Crystal & Space group & Functional & Remark & Formation energy [eV per atom] & observed \\
\hline
Hf3ZrSe6Te2 & P2/m, no. 10 & r²SCAN+D3(BJ) & - & -1.4 & - \\
Ge3Si3C2 & Cm, no. 8 & BLYP & - & 0.3 & - \\
SrCF & C2/m, no. 12 & DFT-LDA & - & -2.0 & - \\
Ge2SO3 & P2_1, no. 4 & SevenNet-0 (machine-learned potential) & - & -1.3 & - \\
La3YSe4 & Pm-3m, no. 221 & PET-OMAD-S (machine-learned potential) & - & -1.9 & - \\
HfSn2 & Cmcm, no. 63 & DFT (PBEsol) & - & -0.3 & - \\
GaBAsSb & Pmm2, no. 25 & r2SCAN meta-GGA & - & 0.1 & - \\
Ti5Ag & Cmmm & DFT (PBEsol) & - & 0.0 & - \\
clinopyroxene magnesium metagermanate & C2/c, no. 15 & MACE-MPA-0 (machine-learned potential) & - & -2.3 & MgGeO3 (phase not stated): formation enthalpy -1208.3 kJ/mol (298 K) \\
NbW2Mo2C5 & P3m1 & r2SCAN meta-GGA & - & -0.2 & - \\
MgZn7O8 & P3m1, no. 156 & DFT-LDA & - & -1.9 & - \\
Pt3TeS2Se3 & P3m1, no. 156 & rVV10 & - & -0.4 & - \\
Sr2CaTe3 & P-3m1, no. 164 & DFT-LDA & doubtful: it includes the strain energy of another functional's geometry & -1.7 & - \\
CdHg3Se3Te & Cm & PET-OMAD-S (machine-learned potential) & - & -0.2 & - \\
ScCo & Pm-3m, no. 221 & HSE06 hybrid DFT & - & -0.5 & - \\
CuAgBi & P63mc & r2SCAN meta-GGA & - & 0.2 & - \\
Al5P3AsSb & R3m, no. 160 & SOGGA & - & -0.3 & - \\
CaZnAsCl & R-3m & PET-OMAD-S+D3(BJ) (machine-learned potential) & - & -1.3 & - \\
Y3NiAl3Ge2 & P-62m, no. 189 & DFT (PBEsol) & - & -0.8 & - \\
Sb4Se4Br3Cl & Cm, no. 8 & DFT-LDA & - & -0.6 & - \\
Ag3CuNi2Sn2 & Amm2, no. 38 & LAK & doubtful: it includes the strain energy of another functional's geometry & 0.2 & - \\
RhCu & R-3m & HSE06 hybrid DFT & - & 0.1 & - \\
Ca3La2 & R-3m, no. 166 & r2SCAN meta-GGA & - & 0.0 & - \\
scheelite SrWO4 & I41/a & WC & - & -2.7 & formation enthalpy -1639.7 kJ/mol (tetragonal, 298 K) \\